First-principles data

formula; space group; theory; B0 [GPa]; expt.
monoclinic WNb₃; P2/m; DFT-LDA; 227; -
cubic Rh; Fm-3m; DFT-LDA; 319; bulk modulus = 276 GPa (fcc, 298 K, annealed)